First-principles data

compound & space group & case & functional & remark & result & measured \\
\hline
YHBrI & P63mc & sheet, 1 layer & rVV10 & doubtful & ionization potential 6.15 eV & - \\
Y3AuZn2 & P-3m1 & (11-20) surface, 12.5 Å film & HSE12 & doubtful: it includes the strain energy of another functional's geometry & surface energy 1.14 J/m² & - \\
In$_2$RbCsO$_2$ & Cm & - & HSE06 hybrid DFT & - & lattice constant a 14.14 Å; lattice constant b 3.599 Å; lattice constant c 6.619 Å; density 4.914 g/cm³; mean distance to the nearest neighbour 2.460 Å; β of the conventional cell 105.6 ° & - \\
(10$\bar{1}$0) CrAuTe$_2$ surface & R$\bar{3}$m & 6.8 Å slab & HSE06 hybrid DFT & - & net magnetic moment 0.82 μB per atom & - \\
Bi$_2$Lu$_2$Cs$_2$S & I4/mmm & neutral Lu-site vacancy (V$_{\mathrm{Lu}}$), 35-atom supercell & DFT (PBEsol) & - & density of states within about 0.4 eV of the Fermi level 0.311 states/eV per atom & - \\
(10$\bar{1}$1) Rh$_6$Nb$_7$ surface & R$\bar{3}$m & 4.4 Å slab & HSE06 hybrid DFT & - & density of states within about 0.2 eV of the Fermi level 0.912 states/eV per atom & - \\
Hf$_3$Ge$_2$ & P4/mbm & Mn replacing Hf (Mn$_{\mathrm{Hf}}$) (6-fold site), 1 out of 18 & DFT (PBEsol) & - & density of states within about 0.4 eV of the Fermi level 0.638 states/eV per atom; spin polarisation near the Fermi level 0.33 %; net spin moment of the cell 1.863 μB; largest spin moment on one atom 2.780 μB & - \\
AlCr & P4/nmm & neutral Cr-site vacancy (V$_{\mathrm{Cr}}$), 32-atom supercell & v2-sregTM & doubtful: the cells may be in different spin or electronic states, so their differences needn't come from the stated change & density of states within about 0.4 eV of the Fermi level 0.532 states/eV per atom & - \\
B3 magnesium selenide & - & Cd replacing Mg (Cd$_{\mathrm{Mg}}$), 1 out of 27 & DD-r2SCANH & - & calculated widest gap near the Fermi level 4.500 eV; calculated gap between filled and empty levels 4.500 eV & undoped MgSe (zincblende, F-43m): band gap 4.0 eV \\
Ni$_3$Ru$_7$ & P$\bar{6}$m2 & - & r2SCAN meta-GGA & - & lattice constant a 2.673 Å; lattice constant c 20.68 Å & - \\
V$_5$Ba$_5$O$_{14}$ & P$\bar{3}$m1 & S replacing vanadium (S$_{\mathrm{V}}$) (site 2 of 3), 1 out of 5 & r2SCAN meta-GGA & - & largest spin moment on one atom 1.849 μB & - \\
MoTiGe$_4$ & - & (110)-oriented film, thickness: approx. 8 Å, indexing: ordered cell, substitution: Si for outermost Ge & r2SCAN meta-GGA & - & work function 4.37 eV & - \\
Sn4Si4C5Ge3 & P1 & Al substituting for Si (site 2 of 4), 1 in 8 & DFT-LDA & - & density of states within about 0.4 eV of the Fermi level 0.090 states/eV per atom & - \\
(0001) CuAg$_8$ surface & P$\bar{3}$1m & 20.8 Å slab & DFT (PBEsol) & - & work function 4.54 eV & - \\
HgB$_2$SnO$_6$ & R$\bar{3}$ & - & SevenNet-l3i5 (machine-learned potential) & - & shear modulus (Hill average) 29.12 GPa; Young's modulus (Hill average) 80.84 GPa; elastic constant C11 229.7 GPa; elastic constant C12 116.0 GPa; elastic constant C13 84.35 GPa; elastic constant C33 126.1 GPa & - \\
TiHfSe$_2$Te$_2$ & Cm & 2D sheet, 1-layer-thick film & PET-OMat-S (machine-learned potential) & doubtful: it includes the strain energy of another functional's geometry & formation energy -0.99 eV per atom & - \\
BiY$_4$Te$_3$ & Cmmm & - & HSE06 hybrid DFT & - & elastic Debye temperature 227.8 K & - \\
MgZr3Pt2PdIn2 & Amm2 & (010) surface, 13.1 Å film & r2SCAN meta-GGA & - & calculated band gap 0.00 eV & - \\
I (iodine) & P2/c & neutral H in an interstitial position (H$_{\mathrm{i}}$), 32-atom cell, chemical potentials of the pure elements & HSE06+D3(BJ) & doubtful: it includes the strain energy of another functional's geometry & formation energy 0.76 eV & - \\
FeTi$_6$Ge$_2$ & P$\bar{6}$2m & neutral Ti-site vacancy (V$_{\mathrm{Ti}}$) (13-fold site), 27-atom supercell & HSE06 hybrid DFT & - & density of states within about 0.4 eV of the Fermi level 0.657 states/eV per atom & - \\
SnGe$_2$SiSe$_8$ & P2 & - & HSE06 hybrid DFT & - & formation energy -0.38 eV per atom & - \\
Si$_2$Se & - & 2D sheet & optPBE-vdW & - & electron affinity 4.74 eV & - \\
FeHfBa$_2$O$_6$ & Fm$\bar{3}$m & N replacing O (N$_{\mathrm{O}}$), 1 out of 18 & r2SCAN meta-GGA & doubtful: the cells may be in different spin or electronic states, so their differences needn't come from the stated change & density of states within about 0.4 eV of the Fermi level 0.229 states/eV per atom; spin polarisation near the Fermi level -84.93 % & - \\
Au$_2$Ca$_3$Sr$_4$ & C2/m & - & DFT (PBEsol) & - & elastic Debye temperature 135.2 K & - \\
(11$\bar{2}$0) RuTaGe surface & P$\bar{6}$m2 & 8.5 Å slab & r2SCAN meta-GGA & - & surface energy 2.42 J/m² & - \\
CsCl-type iron monosilicide & - & Ag replacing Fe (Ag$_{\mathrm{Fe}}$), 3.7% Ag doping & r2SCAN+rVV10 & doubtful & density of states within about 0.4 eV of the Fermi level 0.449 states/eV per atom & - \\
Co$_4$TiGe$_6$ & I$\bar{4}$2m & - & DFT (PBEsol) & - & volume 14.2 Å³ per atom & - \\
Hg2Zn3Se4Te & R3m & (010) surface, 6.3 Å film & r2SCAN meta-GGA & - & ionization potential 5.65 eV & - \\
PtK$_2$RbO$_4$ & I$\bar{4}$m2 & - & DFT (PBEsol) & without LO-TO splitting & highest zone-center phonon frequency 725 cm⁻¹ & - \\
Al$_6$BAs$_7$ & R3m & - & DSH & - & calculated widest gap near the Fermi level 1.169 eV; calculated gap between filled and empty levels 1.169 eV & - \\
Bi$_2$IBr$_5$ & P1 & - & r2SCAN+D3(BJ) & - & bulk modulus 11 GPa & - \\
Cd2Al8As7PS2 & Pm & - & DFT (PBEsol) & doubtful & mean electron effective mass 0.34 electron masses & - \\